compound; space group; system; functional; defect formation energy [eV]
Cu1 Ga1 Ir1 Pd1; F-43m, #216; neutral Pd vacancy (VPd), 32-atom cell, μi = μi(pure element); r²SCAN+D3(BJ); 1.4
Co5 Fe11; P4/mmm, #123; neutral Co vacancy (VCo) (site 2 of 3), 32-site supercell, μ_Fe at the Fe-rich limit; DFT (r2SCAN); 1.9